When Ta at the symmetric Σ11 (113)[1-10] tilt GB in face-centered cubic Cu (number of solute atoms per unit GB area = 1.18 nm⁻²) is calculated with PBEsol (remark: the same calculation in r2SCAN missed its lab check), the ΔE_seg of the lowest-energy segregation site vs. the most stable bulk Cu site (negative = favourable) is -0.30 eV.